Calculated properties

Nb12Li11O36 (P1) was studied in DFT (r2SCAN) (remark: the magnetic order is undecided), where its magnetic moment per atom equals 0.02 μB per atom.

Within r²SCAN+rVV10, TcKO3 (Pm-3m) is found to have a magnetic moment per atom of 0.00 μB per atom.

Ge9O3N10 (P21/m) was studied in DFT (r2SCAN), where its magnetic moment per atom equals 0.00 μB per atom.

GeS (R3m) was studied in r²SCAN+D4, where its magnetic moment per atom equals 0.00 μB per atom.

Within DFT-PBEsol, NbRu2Ge (Fm-3m) is found to have a magnetic moment per atom of 0.00 μB per atom.

Within rev-vdW-DF2, ordered Sn0.5Ge0.5Se0.125S0.875 (P21) is found to have a magnetic moment per atom of 0.00 μB per atom.

Within DFT-PBEsol, La2LiO3 (Immm) is found to have a magnetic moment per atom of 0.00 μB per atom.

PdOsZrHfSb2 (R3m) was studied in DFT-PBEsol, where its magnetic moment per atom equals 0.00 μB per atom.

Within hybrid DFT (HSE06), AgZn2O(BO3) (Pbca) is found to have a magnetic moment per atom of 0.00 μB per atom.

stannite SnCdCu2Se4 (I-42m) was studied in r²SCAN+rVV10, where its magnetic moment per atom equals 0.00 μB per atom.

Within hybrid DFT (HSE06), Nb3ZrO6 (R-3) is found to have a magnetic moment per atom of 0.00 μB per atom.

Within DFT (r2SCAN), BiScCl6 (C2) is found to have a magnetic moment per atom of 0.00 μB per atom.

Ni5Sr6O15 (R32) was studied in r²SCAN+U (remark: the magnetic order is undecided), where its magnetic moment per atom equals 0.08 μB per atom.

AsTeSe4 (C2/m) was studied in r²SCAN+rVV10, where its magnetic moment per atom equals 0.00 μB per atom.

GaZnKAs2 (Pnma) was studied in HSE06+D3, where its magnetic moment per atom equals 0.00 μB per atom.

Within DFT (r2SCAN), C54 NbSi2 is found to have a magnetic moment per atom of 0.00 μB per atom.

Within DFT (r2SCAN), CsInBi2Sb2 (Pnma) is found to have a magnetic moment per atom of 0.00 μB per atom.

Within DFT-PBEsol, MgNi2H4 (Cmcm) is found to have a magnetic moment per atom of 0.00 μB per atom.

Ti6AlN4 (P63/mmc) was studied in DFT (r2SCAN) (remark: the magnetic order is undecided), where its magnetic moment per atom equals 0.05 μB per atom.

Within DFT-PBEsol, PrNi2AlSi2 (Cmmm) (remark: 4f moments left out) is found to have a magnetic moment per atom of 0.00 μB per atom.

Within DFT (r2SCAN), Os2YGe2 (I4/mmm) is found to have a magnetic moment per atom of 0.00 μB per atom.

La2O2(O2) (Immm) was studied in DFT (r2SCAN), where its magnetic moment per atom equals 0.00 μB per atom.

Within r²SCAN+U, Ni7GeO12 (R3) is found to have a magnetic moment per atom of 0.40 μB per atom.

GaSiCN (R3m) was studied in DFT (r2SCAN), where its magnetic moment per atom equals 0.00 μB per atom.

Cd2ZnSe3 (Imm2) was studied in r²SCAN+rVV10, where its magnetic moment per atom equals 0.00 μB per atom.

Within DFT (r2SCAN), TcNb9Hf2 (Pmma) is found to have a magnetic moment per atom of 0.00 μB per atom.

Within r²SCAN+rVV10, GeSO4 (Pnma) is found to have a magnetic moment per atom of 0.00 μB per atom.

Within DFT (r2SCAN), Ca2OCl2 (P21/c) is found to have a magnetic moment per atom of 0.00 μB per atom.

Within DFT (r2SCAN), La3CaC6 (C2) is found to have a magnetic moment per atom of 0.00 μB per atom.

Cd2ZnAs2 (I41/acd) was studied in r²SCAN+rVV10, where its magnetic moment per atom equals 0.00 μB per atom.

IrRh2Ni2 (C2/m) was studied in DFT (LDA), where its magnetic moment per atom equals 0.00 μB per atom.

Cu3Au-type Pd3Mn was studied in DFT (r2SCAN) (remark: the magnetic order is undecided), where its magnetic moment per atom equals 0.00 μB per atom.